Computed values

In$_2$S$_3$ (indium sulfide) (P2$_1$/m); PBEsol; mean distance from the In site to its 6 nearest neighbours 2.666 Å
InSbSe$_3$ (Cc); PBEsol; mean distance from the In site to its 6 nearest neighbours 2.984 Å
InScTl2Se4 (P2/m); r²SCAN; mean distance from the In site to its 6 nearest neighbours 2.783 Å